Simulation summary

## Fe$_3$CoB$_4$ (Pm)
r²SCAN results
G-modulus: 159 GPa
Young's modulus E: 391 GPa

## brucite-type ferrous hydroxide
HSE06+D3 results
net magnetic moment μ: 0.00 μ_B/atom

## CaCu2Zn9 (I41/amd), (110) surface
r²SCAN results
vacuum work function: 3.81 eV

## CdIn$_4$Sb$_4$Se (R3m)
r2SCAN+rVV10 results
compression modulus: 46 GPa

## Ba2Ru3O10 (C2/m), double counting: following, bands: r2scan, kelvin: 600
r2SCAN+DMFT at 600 K, paramagnetic results
energy gap from paramagnetic DMFT: 0.0 eV
largest long-time local moment (z component, paramagnetic DMFT): 1.89 μ_B
largest instantaneous local magnetic moment along one axis from DMFT: 2.36 μ_B

## TiFeSb (F$\bar{4}$3m), (210) face
r²SCAN results
vacuum work function: 3.90 eV

## Y$_2$CuS (Cmcm)
HSE06 results
calculated energy gap: 0.00 eV

## Ti$_2$Al (P6$_3$/mmc)
r²SCAN results
compression modulus: 122 GPa

## DyThNi$_4$ (F$\bar{4}$3m), (100) face, nonmagnetic calculation
r²SCAN results
vacuum work function: 3.16 eV

## Mg2AlCr3S8 (R-3m)
spin-polarised G0W0 from HSE06 (with r2SCAN+U's spin-orbit coupling added) results
conduction band edge spin splitting (HSE06+G0W0 with SOC): 0.00 eV
G0W0(HSE06) quasiparticle gap including SOC: 3.50 eV
offset of the lowest unoccupied d level above the conduction band edge from HSE06-based G₀W₀ including spin-orbit coupling: 0.00 eV

## Ti$_9$O$_2$N$_4$ (P$\bar{3}$c1)
r²SCAN results
net magnetic moment μ: 0.00 μ_B/atom

## vaterite-type gadolinium borate (C2/c)
r²SCAN results
formation energy from the elements: -3.31 eV/atom

## V2F7 (C2/c)
r2SCAN+U results
net magnetic moment μ: 0.00 μ_B/atom

## rock-salt lead telluride (Fm$\bar{3}$m), (311) face
r2SCAN+rVV10 results
γ$_{surf}$: 0.45 J/m^2

## In$_2$TeS$_4$ (I4/m)
HSE06 results
calculated smallest direct gap: 2.63 eV

## Na$_4$Pt$_3$O$_8$ (R$\bar{3}$m)
r²SCAN results
formation energy from the elements: -1.15 eV/atom